First-principles data

crystal  symmetry  system  method  remark  emission width at 300 K (electron capture at charge 0) [eV]
Li₂HfF₆  P3̄1m  scandium on the hafnium site (ScHf)  r2SCAN with HSE06 band edges  further charges may be stable  0.89